- Cr₂TaNbC₄ (space group Cmmm): HSE06 (remark: doubtful: it includes the strain energy of another functional's geometry) relative energy vs. P2/m ordering 8.222 meV per atom
- Ni₂Co₃RuSi₄ (space group Pmm2): RPA@r²SCAN relative energy vs. P2/m ordering -13.09 meV per atom
- Cd₂HfZrN₄ (space group Cmmm): r²SCAN+rVV10+SOC (remark: doubtful: it includes the strain energy of another functional's geometry) relative energy vs. P2/m ordering 215.3 meV per atom
- Ni₂GaSnAl (space group Cm): SevenNet-l3i5 (machine-learned potential) relative energy vs. P2/m ordering -4.230 meV per atom
- BaSrCdLaTe₄ (space group Imma), Imma configuration, 50% heteroatomic pairs: r2SCAN relative energy vs. P2/m ordering 1.221 meV per atom
- Ca₂AgSbS₄ (space group Imma), Imma configuration, 62% heteroatomic pairs: WC (remark: doubtful: it includes the strain energy of another functional's geometry) relative energy vs. P2/m ordering -20.36 meV per atom
- ZrPtS4 (space group P2/c): r²SCAN+D3(BJ) relative energy vs. P2/m ordering -12.61 meV per atom
- CaLaY₂Te₄ (space group Imma), Imma configuration, 62% heteroatomic pairs: SCAN (remark: doubtful: it includes the strain energy of another functional's geometry) relative energy vs. P2/m ordering 19.35 meV per atom
- ZrSnPt₂Se₈ (space group Pm): HSE06 (remark: doubtful: it includes the strain energy of another functional's geometry) relative energy vs. P2/m ordering -26.45 meV per atom
- KRb2Ag3O6 (space group C2/m), C2/m order with 67% unlike pairs: HSE06 relative energy vs. P2/m ordering 0.154 meV per atom
- InSbSe4 (space group P-1): LDA (remark: doubtful: it includes the strain energy of another functional's geometry) relative energy vs. P2/m ordering 13.75 meV per atom
- Ba₄GeTeIBr (space group Imma), Imma configuration, 100% heteroatomic pairs: PBEsol relative energy vs. P2/m ordering 4.835 meV per atom, directional harmonic mean hole mass ⟨1/mh*⟩⁻¹ 0.488 m0
- TiPtO₄ (space group P4̄2₁m): PBEsol relative energy vs. P2/m ordering 4.537 meV per atom
- Au4SnGeSb2 (space group Cmmm): PBEsol (remark: doubtful) relative energy vs. P2/m ordering -2.476 meV per atom
- CaPbSn₂Te₄ (space group Imma), Imma configuration, 62% heteroatomic pairs: HSE06 relative energy vs. P2/m ordering 1.413 meV per atom
- Rb₂PbHfSe₄ (space group P1): HSE06 (remark: doubtful: it includes the strain energy of another functional's geometry) relative energy vs. P2/m ordering -8.107 meV per atom